crystal  symmetry  case  functional  remark  result
LiAuTe  F-43m  -  LDA  without LO-TO splitting  maximum zone-center phonon frequency (no LO-TO splitting) 241 1/cm
rhombohedral ordered Ba0.5Sr0.5Te  #166  -  HSE06  without LO-TO splitting  maximum zone-center phonon frequency (no LO-TO splitting) 133 1/cm
tetragonal SrZnPt2Sn  #119  -  PBEsol  -  cell volume per atom 21 Å3/atom
KMgRhCl6  P312  -  PET-OMAD-S (machine-learned potential)  -  cell volume per atom 26 Å3/atom
tetragonal ZnIn6SnN8  #111  -  PBEsol  doubtful  orientation-averaged phonon thermal conductivity at 300 K 48.92 W/(m K); κL perpendicular to c at 300 K 50.26 W/(m K); c-axis phonon thermal conductivity κph at T = 300 K 46.25 W/(m K); Tr(κL)/3 at 300 K with zero isotopic mass variance 50.75 W/(m K)
NbPd2Sn  Fm-3m  -  WC  -  ΔHf -0.3 eV atom⁻¹
orthorhombic ordered Hg0.8Zn0.2S0.8Te0.2  #44  -  PET-MAD-S 1.6 (machine-learned potential)  without LO-TO splitting  maximum zone-center phonon frequency (no LO-TO splitting) 271 1/cm
tetragonal ordered GeS0.5Se0.5  #141  -  r2SCAN  -  D_calc 5.088 g/cm^3; avg. NN distance rNN 2.698 Å; lattice parameter along the a axis 5.514 Å; c lattice constant 11.00 Å; mean distance d_avg of the 6 nearest atoms from the Ge site 2.756 Å
MoPt2Au2  P-3m1  +1% uniaxial strain along [1-100]  MACE-MPA-0 (machine-learned potential)  -  wavenumber of the lowest-lying optical phonon at the Brillouin zone centre (negative if imaginary) 23.86 1/cm
trigonal CsGeP  #156  -  PBEsol  -  Hill shear modulus 20.83 GPa; aggregate Young's modulus Y (VRH) 52.29 GPa; c11 70.60 GPa; c12 18.94 GPa; c13 22.09 GPa
trigonal ordered In0.25Ga0.75Te0.75Se0.25  #156  +0.75% biaxial strain in the (0001) plane  HSE06+D3  -  cell volume per atom 31 Å3/atom
orthorhombic RbNa2H3  #71  +1.5% uniaxial strain along [001]  HSE06  without LO-TO splitting  maximum zone-center phonon frequency (no LO-TO splitting) 857 1/cm